LDA on r²SCAN+rVV10 geometries gives a cubic-derived (Fm-3m) ZrO<sub>2</sub> (100) film with 6 layers of metal ions and vacuum on both sides (with 2 H2O taken up on each face per 26 Å² cell) (remark: not checked against measurements) an energy of the crystal that it was cut from relative to the bulk monoclinic (P21/c) phase of 94.9 meV per cation. r²SCAN on r²SCAN+rVV10 geometries predicts that a free-standing (101) film of 8 cation layers cut from polar orthorhombic (Pca21) Hf0.5Zr0.5O2 (polar axis c, Hf and Zr in alternate planes, with 1 HF taken up on each face per 37 Å² cell) (remark: not checked against measurements) has an energy of the crystal that it was cut from relative to the bulk monoclinic (P21/c) phase of 54.6 meV per cation.